[HSE06 on r²SCAN geometries] GaN (gallium nitride) (P6_3mc), N-site S at an a+c mixed threading dislocation (TMD), Burgers vector 1/3⟨11-23⟩, line along [0001], glide plane (1-100), lowest core structure found, one defect per 10.4 Å of line (remark: the same calculation in r2SCAN missed its lab check in Si; may not be converged with the cell's size; the clean core glided as it trapped holes): binding energy to the dislocation (positive if they attract, Fermi level 1 eV above the valence band) = 1.99 eV, binding energy to the dislocation (positive if they attract, Fermi level 2.79 eV above the valence band) = 3.42 eV
[PBE0-D3(BJ)//ωB97X-D3(BJ)] gas-phase negative ion formation via e⁻ + NiFCl → NiCl⁻ + F (remark: not checked against measurements; a ground state's spin is unsure): thermochemical threshold energy at 0 K = 3.24 eV
[RPBE//rev-vdW-DF2] CNH* → CN* + H* on the Si-terminated CoSi2(111) surface: activation barrier from the adsorbed reactant = 1.31 eV
[r2SCAN] N occupying the oxygen site in a-Ga2O3, at an O site originally bonded to Ga at 1.82 Å, Ga at 1.84 Å, Ga at 1.89 Å (remark: a learned potential made the glass; not checked against measurements, and a related check on crystals missed; one site in one model): transition level above valence band (+1/-1) = 1.30 eV
[r²SCAN+rVV10] HfF4(100) + 1 HfF4 unit, ligand transfer F* + SiHCl(CH3)2 → Cl* + SiHF(CH3)2, which hands Cl to the added Hf atom (originally bonded to 6 F), 1.52 nm² cell: zero-point correction to the activation barrier (from the adsorbed state) = 0.00 eV, zero-point correction to the transition-state energy (relative to the separated reactants) = 0.03 eV, zero-point correction to the adsorption energy before reaction = 0.04 eV, zero-point correction to the reaction energy (from the separated reactants to the separated products) = 0.00 eV
[r²SCAN on r²SCAN+rVV10 geometries] bare (110) face of RuAl, F atom (bonded to Al and Ru of the surface) of reacted HF (split into F (on Al and Ru) and H (on Ru)), coverage 1.00 per nm² (remark: other products may be lower): Bader charge of F (ground state) = -0.83 e, Bader charge of F (with the core hole, counting its charge) = -0.11 e, adsorbate's gain of Bader electrons with the core hole (which overstates the charge transfer) = 0.27
[rev-vdW-DF2//ωB97M-V] the gas-phase reaction Si2H6 → SiH4 + SiH2 (remark: the same calculation in ωB97M-V missed its lab check on main-group barriers; the saddle lies below the separated products): activation enthalpy at 298 K (one step) = 161.3 kJ/mol
[HSE06 ΔSCF on r²SCAN+rVV10 geometries] dried amorphous SiO2, with strained, exposed Si and 1.4 free OH per nm², P atom (bonded to 3 O and C) of intact adsorbed BuPO3H2, coverage 0.69 per nm² (remark: not checked against measurements; one small patch, and a learned potential made the glass; the surface is metastable, as it has a lower form; at best metastable, as a reacted form is lower): core-level P 2p3/2 binding-energy shift (relative to P bonded to 3 O and C in gaseous BuPO3H2) = 1.38 eV
[CCSD(T)//ωB97X-D3(BJ)] gas-phase ion-pair formation e⁻ + InH(NMe3) → InH⁻ + NMe3⁺ + e⁻ (remark: not checked against measurements): thermochemical threshold energy at 0 K = 8.08 eV
[ωB97M-V//ωB97X-D3(BJ)] unimolecular decomposition BHCl2⁻ → H⁻ + BCl2 in vacuum (remark: not checked against measurements): dissociation energy at 0 K = 3.90 eV
[r2SCAN] Si (Fd-3m), Ti_Si at the 30° Shockley partial, Burgers vector 1/6⟨112⟩, line along ⟨110⟩, glide plane (111), core structure: glide set, with its core atoms paired along the line, one defect per 15.4 Å of line: distance from Ti to its nearest atom (in the bulk, charge 0) = 2.5 Å, Löwdin charge of Ti (in the bulk, charge 0) = 0.92 e, relaxation volume (in the bulk, charge 0) = 9.2 Å³
[rev-vdW-DF2] the reaction Ru(cymene)(tmm)* → Ru(tmm)* + cymene* on Ru(0001), cymene: p-cymene, tmm: trimethylenemethane (remark: this method missed its lab check; DFT didn't follow the whole path; the saddle is mainly another motion than the bond's breaking): activation barrier from the adsorbed reactant = 0.88 eV, energy of the transition state relative to the gas-phase reactant = -0.92 eV